Simulation summary

compound; symmetry; case; theory; remark; result
ordered Ga₀.₈₇₅Al₀.₁₂₅As; F-43m; As-site C, an ordered alloy, on the 16e site with 1 Al + 3 Ga neighbours at a mean 2.45 Å; HSE06 + a hydrogenic model with r²SCAN's band mass; "spin-orbit coupling matters here, and is left out; not checked against measurements"; "(0/−) thermodynamic transition level above the valence band edge 0.04 eV; (0/−) thermodynamic transition level below the conduction band edge 1.45 eV"
zinc-blende gallium(III) arsenide; F-43m; As-site Se, in its lowest form at each charge; HSE06; -; "defect relaxation volume in charge state +1 at EF = E_VBM 4.1 Å^3; relaxation volume for q = +1, EF at the CBM 22.9 Å^3; dE_f/dε_∥ ((001) biaxial strain, tension positive, charge state +1, EF = E_VBM) -21 meV/%; dE_f/dε (uniaxial stress ∥ [110], tensile ε > 0, q = +1, EF = E_VBM) -10 meV/%"
Ca located at the Σ5 (001) twist grain boundary of bcc Mo; -; one solute atom per 0.99 nm²; PBEsol; only its sign in r2SCAN was checked against measurements; Δ(2γ_int) per solute atom in the Rice-Wang model, solute in the as-cleaved position (negative = embrittling) -2.85 eV
c-Si (Fd-3m) containing 1.5×10²¹ V atoms per cm³ on lattice sites (3.12 at.%); -; periodic array of neutral dopants, at the undoped r2SCAN lattice, no spin-orbit coupling; TASK on r²SCAN geometries; "not checked against measurements; its carriers are neither clearly free nor bound; the valence band edge is ill-defined"; "change in energy with doping of the lowest level split from the top of the valence band, for minority spin -0.753 eV; host VBM character of the lowest VBM-derived minority-spin level 18 %; change in energy with doping of the next-to-lowest level split from the top of the valence band, for minority spin 0.176 eV; spectral weight of the second-lowest VBM-derived level (minority spin) 73 %"
amorphous Ga-Zn-O with Ga:Zn = 2:1; -; "O atom (neighbours Ga at 1.82 Å (which has 4 O), Ga at 1.82 Å (4 O), Zn at 2.39 Å (5 O); 2.96 Å from the defect) at interstitial H (charge -1; as H on metal; nearest metals Ga at 1.5 Å, Ga at 2.5 Å, Ga at 2.8 Å, Ga at 3.0 Å and Ga at 3.1 Å)"; LAK on r²SCAN geometries; "such values missed their lab check; a learned potential made the glass; usually not the lowest form at this charge"; "nuclear quadrupole coupling constant C_Q of ¹⁷O -5.88 MHz; asymmetry ηQ of the quadrupole coupling tensor 0.67"
monoclinic hafnium dioxide; -; pair made of a vacant O site and a vacant O site, on the O site with 4 Hf neighbours at a mean 2.20 Å and the O site with 4 Hf neighbours at a mean 2.20 Å, net spin 0 μB at charge -2 and 1 μB at charge -3; r2SCAN; "the spin is unsure; one charge would lose its carrier to a band; the host also self-traps holes; such energies were too low in their lab check"; vertical PL energy, valence band hole captured by the defect at q = -3 4.30 eV
NH₂ on C₂H₅-precovered Ru(0001) (3.9 C₂H₅/nm²); -; 1.02 nm² cell; r²SCAN+rVV10//rev-vdW-DF2; the same calculation in rev-vdW-DF2 missed its lab check on clean surfaces; "formation energy relative to NH₃(g) and H₂(g) -0.57 eV; ΔE_ads relative to the clean surface (positive = weaker adsorption) 0.24 eV"
otherwise uncovered (10-10) surface of InN; -; "reaction NH2* → NH* + H* (decomposition of an adsorbed fragment; the group's H moves to a surface N atom that is three or more bonds from its site, and its N atom bonds to a surface In atom that is two bonds from its site) at two bonded surface atoms (In-NH2 and N-H), 1.61 nm² cell"; r²SCAN+rVV10; "this method missed its lab check on barriers; the surface rearranged as it relaxed"; "reaction barrier 1.39 eV; energy barrier of the reverse step 1.21 eV"